Relaxed structures from a DFT study of atomic I adsorbed on Ir(111) precovered with 7.8 CO per nm²

They can include metastable forms and reference structures, such as a clean host or a free molecule. Learned potentials proposed many of the starting structures, and made any amorphous part.

A slab (C8IIr96O8), relaxed in rev-vdW-DF2 with the first 64 atoms held:
113
Lattice="10.9144 0 0 -5.4572 9.4522 0 0 0 27.5" pbc="T T F"
Ir 1.364 0.788 6
Ir 4.093 0.788 6
Ir 6.822 0.788 6
Ir 9.55 0.788 6
Ir 0 3.151 6
Ir 2.729 3.151 6
Ir 5.457 3.151 6
Ir 8.186 3.151 6
Ir -1.364 5.514 6
Ir 1.364 5.514 6
Ir 4.093 5.514 6
Ir 6.822 5.514 6
Ir -2.729 7.877 6
Ir 0 7.877 6
Ir 2.729 7.877 6
Ir 5.457 7.877 6
Ir 0 0 8.228
Ir 2.729 0 8.228
Ir 5.457 0 8.228
Ir 8.186 0 8.228
Ir -1.364 2.363 8.228
Ir 1.364 2.363 8.228
Ir 4.093 2.363 8.228
Ir 6.822 2.363 8.228
Ir -2.729 4.726 8.228
Ir 0 4.726 8.228
Ir 2.729 4.726 8.228
Ir 5.457 4.726 8.228
Ir -4.093 7.089 8.228
Ir -1.364 7.089 8.228
Ir 1.364 7.089 8.228
Ir 4.093 7.089 8.228
Ir 0 1.575 10.456
Ir 2.729 1.575 10.456
Ir 5.457 1.575 10.456
Ir 8.186 1.575 10.456
Ir -1.364 3.938 10.456
Ir 1.364 3.938 10.456
Ir 4.093 3.938 10.456
Ir 6.822 3.938 10.456
Ir -2.729 6.301 10.456
Ir 0 6.301 10.456
Ir 2.729 6.301 10.456
Ir 5.457 6.301 10.456
Ir -4.093 8.665 10.456
Ir -1.364 8.665 10.456
Ir 1.364 8.665 10.456
Ir 4.093 8.665 10.456
Ir 1.364 0.788 12.684
Ir 4.093 0.788 12.684
Ir 6.822 0.788 12.684
Ir 9.55 0.788 12.684
Ir 0 3.151 12.684
Ir 2.729 3.151 12.684
Ir 5.457 3.151 12.684
Ir 8.186 3.151 12.684
Ir -1.364 5.514 12.684
Ir 1.364 5.514 12.684
Ir 4.093 5.514 12.684
Ir 6.822 5.514 12.684
Ir -2.729 7.877 12.684
Ir 0 7.877 12.684
Ir 2.729 7.877 12.684
Ir 5.457 7.877 12.684
Ir 2.742 0.022 14.91
Ir 5.469 0.01 14.934
Ir 1.357 2.357 14.878
Ir 4.1 2.354 14.902
Ir 6.833 2.357 14.941
Ir 9.536 2.363 14.905
Ir -0.001 4.723 14.879
Ir 2.741 4.726 14.883
Ir 5.464 4.712 14.883
Ir 8.19 4.703 14.934
Ir -1.353 7.09 14.885
Ir 1.39 7.098 14.908
Ir 4.077 7.095 14.908
Ir 6.82 7.08 14.877
Ir 2.725 9.444 14.948
Ir 5.452 9.442 14.911
Ir 0.012 1.576 17.037
Ir 1.371 3.943 17.023
Ir 4.094 3.939 17.027
Ir 0.022 6.282 17.027
Ir 5.464 6.29 17.033
Ir -2.713 6.287 17.053
Ir -4.092 8.663 17.059
Ir -1.347 8.653 17.067
Ir 8.219 1.575 17.246
Ir 2.684 1.608 17.275
Ir 5.43 1.583 17.267
Ir -1.302 3.959 17.302
Ir 6.805 3.986 17.299
Ir 2.748 6.239 17.295
Ir 1.348 8.624 17.292
Ir 4.153 8.643 17.297
C 5.286 1.621 19.106
C 8.318 1.604 19.093
C 2.332 1.791 19.079
C -1.009 4.155 19.113
C 6.691 4.282 19.115
C 2.806 5.858 19.103
C 1.201 8.421 19.117
C 4.424 8.525 19.116
I -2.686 7.792 19.333
O 8.374 1.623 20.247
O 2.079 1.907 20.204
O -0.816 4.316 20.243
O 2.853 5.59 20.228
O 5.187 1.641 20.258
O 6.634 4.502 20.251
O 1.094 8.274 20.261
O 4.619 8.432 20.254

A slab (C8IIr96O8), relaxed in rev-vdW-DF2 with the first 64 atoms held:
113
Lattice="10.9144 0 0 -5.4572 9.4522 0 0 0 27.5" pbc="T T F"
Ir 1.364 0.788 6
Ir 4.093 0.788 6
Ir 6.822 0.788 6
Ir 9.55 0.788 6
Ir 0 3.151 6
Ir 2.729 3.151 6
Ir 5.457 3.151 6
Ir 8.186 3.151 6
Ir -1.364 5.514 6
Ir 1.364 5.514 6
Ir 4.093 5.514 6
Ir 6.822 5.514 6
Ir -2.729 7.877 6
Ir 0 7.877 6
Ir 2.729 7.877 6
Ir 5.457 7.877 6
Ir 0 0 8.228
Ir 2.729 0 8.228
Ir 5.457 0 8.228
Ir 8.186 0 8.228
Ir -1.364 2.363 8.228
Ir 1.364 2.363 8.228
Ir 4.093 2.363 8.228
Ir 6.822 2.363 8.228
Ir -2.729 4.726 8.228
Ir 0 4.726 8.228
Ir 2.729 4.726 8.228
Ir 5.457 4.726 8.228
Ir -4.093 7.089 8.228
Ir -1.364 7.089 8.228
Ir 1.364 7.089 8.228
Ir 4.093 7.089 8.228
Ir 0 1.575 10.456
Ir 2.729 1.575 10.456
Ir 5.457 1.575 10.456
Ir 8.186 1.575 10.456
Ir -1.364 3.938 10.456
Ir 1.364 3.938 10.456
Ir 4.093 3.938 10.456
Ir 6.822 3.938 10.456
Ir -2.729 6.301 10.456
Ir 0 6.301 10.456
Ir 2.729 6.301 10.456
Ir 5.457 6.301 10.456
Ir -4.093 8.665 10.456
Ir -1.364 8.665 10.456
Ir 1.364 8.665 10.456
Ir 4.093 8.665 10.456
Ir 1.364 0.788 12.684
Ir 4.093 0.788 12.684
Ir 6.822 0.788 12.684
Ir 9.55 0.788 12.684
Ir 0 3.151 12.684
Ir 2.729 3.151 12.684
Ir 5.457 3.151 12.684
Ir 8.186 3.151 12.684
Ir -1.364 5.514 12.684
Ir 1.364 5.514 12.684
Ir 4.093 5.514 12.684
Ir 6.822 5.514 12.684
Ir -2.729 7.877 12.684
Ir 0 7.877 12.684
Ir 2.729 7.877 12.684
Ir 5.457 7.877 12.684
Ir 2.74 0.013 14.896
Ir 5.455 0.01 14.896
Ir -1.369 2.373 14.876
Ir 1.388 2.368 14.883
Ir 6.81 2.373 14.901
Ir 0.009 4.725 14.898
Ir 2.752 4.731 14.91
Ir 5.454 4.721 14.947
Ir 8.186 4.715 14.931
Ir -1.371 7.083 14.881
Ir 1.376 7.08 14.892
Ir 6.816 7.061 14.902
Ir 2.734 9.446 14.876
Ir 5.454 9.433 14.876
Ir 4.106 2.361 14.955
Ir 4.094 7.078 14.952
Ir 0.012 1.561 17.016
Ir 8.205 1.568 17.023
Ir 1.377 3.928 17.035
Ir -4.097 8.672 17.016
Ir 1.381 8.667 17.024
Ir -2.709 6.308 17.078
Ir 0.001 6.298 17.064
Ir -1.357 8.657 17.06
Ir 2.684 1.541 17.31
Ir 5.496 1.518 17.296
Ir -1.294 3.894 17.292
Ir 4.078 3.928 17.252
Ir 6.869 3.922 17.266
Ir 2.684 6.316 17.293
Ir 5.492 6.332 17.289
Ir 4.096 8.72 17.29
C 5.634 1.212 19.109
C 2.411 1.325 19.122
C -0.929 3.698 19.091
C 3.989 3.884 19.099
C 7.026 3.884 19.103
C 2.407 6.407 19.114
C 5.638 6.521 19.116
C 4.042 9.095 19.101
I -1.401 7.166 19.349
O 5.709 0.989 20.243
O -0.667 3.567 20.211
O 3.998 9.346 20.229
O 2.234 1.16 20.254
O 3.942 3.849 20.254
O 7.137 3.869 20.255
O 2.219 6.492 20.253
O 5.736 6.661 20.261

A slab (C8IIr96O8), relaxed in rev-vdW-DF2 with the first 64 atoms held:
113
Lattice="10.9144 0 0 -5.4572 9.4522 0 0 0 27.5" pbc="T T F"
Ir 1.364 0.788 6
Ir 4.093 0.788 6
Ir 6.822 0.788 6
Ir 9.55 0.788 6
Ir 0 3.151 6
Ir 2.729 3.151 6
Ir 5.457 3.151 6
Ir 8.186 3.151 6
Ir -1.364 5.514 6
Ir 1.364 5.514 6
Ir 4.093 5.514 6
Ir 6.822 5.514 6
Ir -2.729 7.877 6
Ir 0 7.877 6
Ir 2.729 7.877 6
Ir 5.457 7.877 6
Ir 0 0 8.228
Ir 2.729 0 8.228
Ir 5.457 0 8.228
Ir 8.186 0 8.228
Ir -1.364 2.363 8.228
Ir 1.364 2.363 8.228
Ir 4.093 2.363 8.228
Ir 6.822 2.363 8.228
Ir -2.729 4.726 8.228
Ir 0 4.726 8.228
Ir 2.729 4.726 8.228
Ir 5.457 4.726 8.228
Ir -4.093 7.089 8.228
Ir -1.364 7.089 8.228
Ir 1.364 7.089 8.228
Ir 4.093 7.089 8.228
Ir 0 1.575 10.456
Ir 2.729 1.575 10.456
Ir 5.457 1.575 10.456
Ir 8.186 1.575 10.456
Ir -1.364 3.938 10.456
Ir 1.364 3.938 10.456
Ir 4.093 3.938 10.456
Ir 6.822 3.938 10.456
Ir -2.729 6.301 10.456
Ir 0 6.301 10.456
Ir 2.729 6.301 10.456
Ir 5.457 6.301 10.456
Ir -4.093 8.665 10.456
Ir -1.364 8.665 10.456
Ir 1.364 8.665 10.456
Ir 4.093 8.665 10.456
Ir 1.364 0.788 12.684
Ir 4.093 0.788 12.684
Ir 6.822 0.788 12.684
Ir 9.55 0.788 12.684
Ir 0 3.151 12.684
Ir 2.729 3.151 12.684
Ir 5.457 3.151 12.684
Ir 8.186 3.151 12.684
Ir -1.364 5.514 12.684
Ir 1.364 5.514 12.684
Ir 4.093 5.514 12.684
Ir 6.822 5.514 12.684
Ir -2.729 7.877 12.684
Ir 0 7.877 12.684
Ir 2.729 7.877 12.684
Ir 5.457 7.877 12.684
Ir -1.359 2.354 14.947
Ir 1.351 2.363 14.879
Ir 4.099 2.368 14.88
Ir 6.841 2.36 14.879
Ir -2.725 4.723 14.908
Ir 0.005 4.714 14.886
Ir 2.746 4.727 14.907
Ir 5.442 4.722 14.911
Ir -1.354 7.081 14.876
Ir 1.387 7.096 14.904
Ir 6.797 7.08 14.903
Ir -2.738 9.445 14.879
Ir 0.018 9.444 14.896
Ir 2.741 9.446 14.947
Ir 5.448 9.448 14.936
Ir 4.083 7.077 14.955
Ir 2.751 1.576 17.022
Ir 5.456 1.571 17.027
Ir 1.374 3.925 17.032
Ir 6.83 3.923 17.042
Ir 0.008 6.293 17.023
Ir -1.345 8.686 17.046
Ir -2.705 6.287 17.059
Ir -4.074 8.671 17.067
Ir 0.068 1.587 17.297
Ir 8.164 1.608 17.273
Ir 4.104 3.863 17.293
Ir -1.343 3.988 17.308
Ir 2.697 6.259 17.286
Ir 5.49 6.257 17.266
Ir 1.32 8.668 17.298
Ir 4.116 8.657 17.254
C 0.383 1.68 19.112
C 7.987 1.805 19.105
C 4.088 3.445 19.095
C -1.254 4.317 19.12
C 2.463 6.034 19.105
C 5.642 6.04 19.091
C 4.157 8.641 19.1
C 1.034 8.667 19.117
I -2.619 8.032 19.334
O 0.602 1.745 20.248
O 7.881 1.943 20.248
O 4.08 3.15 20.213
O 2.314 5.875 20.242
O 5.732 5.882 20.235
O -1.191 4.555 20.251
O 4.182 8.628 20.257
O 0.826 8.67 20.256

A slab (C8IIr96O8), relaxed in rev-vdW-DF2 with the first 64 atoms held:
113
Lattice="10.9144 0 0 -5.4572 9.4522 0 0 0 27.5" pbc="T T F"
Ir 1.364 0.788 6
Ir 4.093 0.788 6
Ir 6.822 0.788 6
Ir 9.55 0.788 6
Ir 0 3.151 6
Ir 2.729 3.151 6
Ir 5.457 3.151 6
Ir 8.186 3.151 6
Ir -1.364 5.514 6
Ir 1.364 5.514 6
Ir 4.093 5.514 6
Ir 6.822 5.514 6
Ir -2.729 7.877 6
Ir 0 7.877 6
Ir 2.729 7.877 6
Ir 5.457 7.877 6
Ir 0 0 8.228
Ir 2.729 0 8.228
Ir 5.457 0 8.228
Ir 8.186 0 8.228
Ir -1.364 2.363 8.228
Ir 1.364 2.363 8.228
Ir 4.093 2.363 8.228
Ir 6.822 2.363 8.228
Ir -2.729 4.726 8.228
Ir 0 4.726 8.228
Ir 2.729 4.726 8.228
Ir 5.457 4.726 8.228
Ir -4.093 7.089 8.228
Ir -1.364 7.089 8.228
Ir 1.364 7.089 8.228
Ir 4.093 7.089 8.228
Ir 0 1.575 10.456
Ir 2.729 1.575 10.456
Ir 5.457 1.575 10.456
Ir 8.186 1.575 10.456
Ir -1.364 3.938 10.456
Ir 1.364 3.938 10.456
Ir 4.093 3.938 10.456
Ir 6.822 3.938 10.456
Ir -2.729 6.301 10.456
Ir 0 6.301 10.456
Ir 2.729 6.301 10.456
Ir 5.457 6.301 10.456
Ir -4.093 8.665 10.456
Ir -1.364 8.665 10.456
Ir 1.364 8.665 10.456
Ir 4.093 8.665 10.456
Ir 1.364 0.788 12.684
Ir 4.093 0.788 12.684
Ir 6.822 0.788 12.684
Ir 9.55 0.788 12.684
Ir 0 3.151 12.684
Ir 2.729 3.151 12.684
Ir 5.457 3.151 12.684
Ir 8.186 3.151 12.684
Ir -1.364 5.514 12.684
Ir 1.364 5.514 12.684
Ir 4.093 5.514 12.684
Ir 6.822 5.514 12.684
Ir -2.729 7.877 12.684
Ir 0 7.877 12.684
Ir 2.729 7.877 12.684
Ir 5.457 7.877 12.684
Ir 5.45 0.002 14.938
Ir 8.182 0.001 14.882
Ir -1.342 2.366 14.931
Ir 1.36 2.368 14.893
Ir 4.097 2.353 14.872
Ir 6.838 2.363 14.902
Ir -2.708 4.735 14.91
Ir 2.716 4.724 14.875
Ir 5.478 4.739 14.886
Ir -1.361 7.078 14.943
Ir 1.342 7.089 14.902
Ir 4.1 7.088 14.891
Ir 6.828 7.076 14.911
Ir -5.453 9.446 14.899
Ir -2.721 9.439 14.883
Ir -0.003 4.716 14.956
Ir 2.752 1.574 17.028
Ir 4.11 3.942 17.015
Ir 6.823 3.941 17.036
Ir 2.743 6.279 17.015
Ir -4.089 8.653 17.035
Ir 8.191 1.561 17.074
Ir 1.381 8.663 17.072
Ir 4.106 8.652 17.071
Ir 0.05 1.524 17.271
Ir 5.462 1.631 17.29
Ir -1.377 3.903 17.283
Ir 1.438 3.925 17.288
Ir -2.756 6.297 17.275
Ir 0.044 6.307 17.273
Ir 5.421 6.284 17.306
Ir -1.379 8.703 17.277
C 0.324 1.239 19.075
C 5.478 2.024 19.094
C -1.489 3.692 19.112
C 1.814 3.877 19.098
C 5.091 6.238 19.119
C -2.88 6.291 19.116
C 0.209 6.411 19.107
C -1.519 8.915 19.107
I 2.71 9.289 19.361
O 0.515 1.04 20.201
O 5.498 2.295 20.22
O 2.067 3.849 20.227
O 4.844 6.216 20.249
O -1.606 9.07 20.25
O -1.544 3.53 20.257
O -2.96 6.292 20.27
O 0.321 6.483 20.256

A slab (C8IIr96O8), relaxed in rev-vdW-DF2 with the first 64 atoms held:
113
Lattice="10.9144 0 0 -5.4572 9.4522 0 0 0 27.5" pbc="T T F"
Ir 1.364 0.788 6
Ir 4.093 0.788 6
Ir 6.822 0.788 6
Ir 9.55 0.788 6
Ir 0 3.151 6
Ir 2.729 3.151 6
Ir 5.457 3.151 6
Ir 8.186 3.151 6
Ir -1.364 5.514 6
Ir 1.364 5.514 6
Ir 4.093 5.514 6
Ir 6.822 5.514 6
Ir -2.729 7.877 6
Ir 0 7.877 6
Ir 2.729 7.877 6
Ir 5.457 7.877 6
Ir 0 0 8.228
Ir 2.729 0 8.228
Ir 5.457 0 8.228
Ir 8.186 0 8.228
Ir -1.364 2.363 8.228
Ir 1.364 2.363 8.228
Ir 4.093 2.363 8.228
Ir 6.822 2.363 8.228
Ir -2.729 4.726 8.228
Ir 0 4.726 8.228
Ir 2.729 4.726 8.228
Ir 5.457 4.726 8.228
Ir -4.093 7.089 8.228
Ir -1.364 7.089 8.228
Ir 1.364 7.089 8.228
Ir 4.093 7.089 8.228
Ir 0 1.575 10.456
Ir 2.729 1.575 10.456
Ir 5.457 1.575 10.456
Ir 8.186 1.575 10.456
Ir -1.364 3.938 10.456
Ir 1.364 3.938 10.456
Ir 4.093 3.938 10.456
Ir 6.822 3.938 10.456
Ir -2.729 6.301 10.456
Ir 0 6.301 10.456
Ir 2.729 6.301 10.456
Ir 5.457 6.301 10.456
Ir -4.093 8.665 10.456
Ir -1.364 8.665 10.456
Ir 1.364 8.665 10.456
Ir 4.093 8.665 10.456
Ir 1.364 0.788 12.684
Ir 4.093 0.788 12.684
Ir 6.822 0.788 12.684
Ir 9.55 0.788 12.684
Ir 0 3.151 12.684
Ir 2.729 3.151 12.684
Ir 5.457 3.151 12.684
Ir 8.186 3.151 12.684
Ir -1.364 5.514 12.684
Ir 1.364 5.514 12.684
Ir 4.093 5.514 12.684
Ir 6.822 5.514 12.684
Ir -2.729 7.877 12.684
Ir 0 7.877 12.684
Ir 2.729 7.877 12.684
Ir 5.457 7.877 12.684
Ir -0.001 -0.001 14.937
Ir 8.208 0.017 14.908
Ir 1.356 2.363 14.915
Ir 4.081 2.361 14.885
Ir 6.832 2.367 14.875
Ir -2.727 4.728 14.883
Ir -0.001 4.708 14.903
Ir 2.746 4.715 14.936
Ir 5.458 4.721 14.894
Ir -4.089 7.098 14.902
Ir -1.365 7.101 14.89
Ir 1.377 7.071 14.881
Ir 4.119 7.078 14.916
Ir 0.008 9.437 14.898
Ir -2.732 9.45 14.905
Ir -1.356 2.377 14.954
Ir 2.747 1.564 17.048
Ir 5.456 1.559 17.024
Ir 6.825 3.931 17.027
Ir -2.708 6.311 17.03
Ir -0.002 6.304 17.034
Ir 2.734 6.281 17.067
Ir 1.356 8.66 17.058
Ir 4.109 8.659 17.079
Ir 5.493 6.27 17.239
Ir 0.006 1.571 17.273
Ir 8.14 1.589 17.264
Ir 4.124 3.875 17.296
Ir -1.396 3.995 17.294
Ir 1.38 3.957 17.273
Ir -4.065 8.662 17.288
Ir -1.315 8.66 17.31
C -0.094 1.601 19.114
C 7.781 1.673 19.075
C 4.29 3.472 19.092
C 1.419 4.183 19.103
C -1.606 4.352 19.098
C 5.634 6.089 19.072
C -3.965 8.656 19.127
C -1.04 8.685 19.131
I 2.645 7.788 19.335
O 7.539 1.738 20.206
O 4.389 3.181 20.208
O 1.456 4.364 20.246
O -1.757 4.588 20.221
O 5.723 5.959 20.219
O -0.191 1.635 20.267
O -3.896 8.656 20.282
O -0.819 8.701 20.267

A slab (C8Ir96O8), relaxed in rev-vdW-DF2 with the first 64 atoms held:
112
Lattice="10.9144 0 0 -5.4572 9.4522 0 0 0 27.5" pbc="T T F"
Ir 1.364 0.788 6
Ir 4.093 0.788 6
Ir 6.822 0.788 6
Ir 9.55 0.788 6
Ir 0 3.151 6
Ir 2.729 3.151 6
Ir 5.457 3.151 6
Ir 8.186 3.151 6
Ir -1.364 5.514 6
Ir 1.364 5.514 6
Ir 4.093 5.514 6
Ir 6.822 5.514 6
Ir -2.729 7.877 6
Ir 0 7.877 6
Ir 2.729 7.877 6
Ir 5.457 7.877 6
Ir 0 0 8.228
Ir 2.729 0 8.228
Ir 5.457 0 8.228
Ir 8.186 0 8.228
Ir -1.364 2.363 8.228
Ir 1.364 2.363 8.228
Ir 4.093 2.363 8.228
Ir 6.822 2.363 8.228
Ir -2.729 4.726 8.228
Ir 0 4.726 8.228
Ir 2.729 4.726 8.228
Ir 5.457 4.726 8.228
Ir -4.093 7.089 8.228
Ir -1.364 7.089 8.228
Ir 1.364 7.089 8.228
Ir 4.093 7.089 8.228
Ir 0 1.575 10.456
Ir 2.729 1.575 10.456
Ir 5.457 1.575 10.456
Ir 8.186 1.575 10.456
Ir -1.364 3.938 10.456
Ir 1.364 3.938 10.456
Ir 4.093 3.938 10.456
Ir 6.822 3.938 10.456
Ir -2.729 6.301 10.456
Ir 0 6.301 10.456
Ir 2.729 6.301 10.456
Ir 5.457 6.301 10.456
Ir -4.093 8.665 10.456
Ir -1.364 8.665 10.456
Ir 1.364 8.665 10.456
Ir 4.093 8.665 10.456
Ir 1.364 0.788 12.684
Ir 4.093 0.788 12.684
Ir 6.822 0.788 12.684
Ir 9.55 0.788 12.684
Ir 0 3.151 12.684
Ir 2.729 3.151 12.684
Ir 5.457 3.151 12.684
Ir 8.186 3.151 12.684
Ir -1.364 5.514 12.684
Ir 1.364 5.514 12.684
Ir 4.093 5.514 12.684
Ir 6.822 5.514 12.684
Ir -2.729 7.877 12.684
Ir 0 7.877 12.684
Ir 2.729 7.877 12.684
Ir 5.457 7.877 12.684
Ir 2.73 0.015 14.886
Ir 5.464 0.016 14.885
Ir -1.37 2.378 14.893
Ir 1.385 2.364 14.89
Ir 6.81 2.371 14.91
Ir 0.01 4.713 14.886
Ir 2.752 4.73 14.91
Ir 5.454 4.72 14.95
Ir 8.18 4.706 14.915
Ir -1.371 7.083 14.882
Ir 1.384 7.085 14.883
Ir 6.806 7.068 14.892
Ir 2.737 9.45 14.886
Ir 5.452 9.438 14.885
Ir 4.105 2.361 14.955
Ir 4.095 7.08 14.962
Ir 0.008 1.57 17.027
Ir 8.21 1.571 17.032
Ir 1.369 3.929 17.035
Ir -0.02 6.321 17.032
Ir -1.356 8.625 17.04
Ir 1.353 8.649 17.036
Ir -4.064 8.65 17.029
Ir -2.686 6.325 17.05
Ir 4.074 3.929 17.247
Ir 2.689 1.528 17.299
Ir 5.487 1.507 17.285
Ir -1.298 3.938 17.304
Ir 6.87 3.926 17.258
Ir 2.672 6.315 17.281
Ir 5.505 6.33 17.282
Ir 4.098 8.717 17.29
C 5.603 1.167 19.101
C 2.411 1.306 19.115
C -0.941 3.939 19.118
C 3.977 3.887 19.095
C 7.013 3.85 19.099
C 2.355 6.404 19.103
C 5.665 6.512 19.114
C 4.043 9.079 19.105
O 5.664 0.934 20.232
O 2.226 1.15 20.246
O 7.105 3.799 20.25
O -0.68 3.939 20.244
O 3.924 3.854 20.249
O 2.152 6.482 20.238
O 4 9.319 20.235
O 5.759 6.641 20.259
